Simulation summary

| crystal | case | functional | remark | core-level Ru 3d5/2 binding energy (from the Fermi level, calibrated to one measured line) [eV] | core-level Ru 3d5/2 binding-energy shift (relative to the substrate's own line) [eV] |
|---|---|---|---|---|---|
| clean Ru(0001) | surface Ru atom (bonded to H and 9 Ru, and to C of the adsorbate; level with the adsorbate-free surface's top heavy atom; one of 2 alike) beside intact adsorbed MgCp2, at a coverage of 0.99/nm² | RPBE ΔSCF on r2SCAN+rVV10 geometries | its lab check passed, but had no case like this; partly dissociated, with a bond stretched by over 18% | 279.72 | -0.28 |